LaRu deposited on a-HfO<sub>2</sub>
functional: r2SCAN
remark: a learned potential made the glass; this method failed a lab check: effective work function on HfO₂
effective work function: 3.28 eV

Ba<sub>3</sub>Au deposited on a-HfO<sub>2</sub>
functional: r2SCAN
remark: a learned potential made the glass; this method failed a lab check: effective work function on HfO₂
effective work function: 3.25 eV